DFT results

ordered Si$_{0.5}$Ge$_{0.5}$O$_{2}$ in Pnc2
functional: DFT-r2SCAN
heat of formation: -2.32 eV/atom

Hg$_{2}$SO$_{4}$ in P2/c, biaxially strained by -3% in the (001) plane
functional: vdW-DF2
electron band mass: 0.33 m₀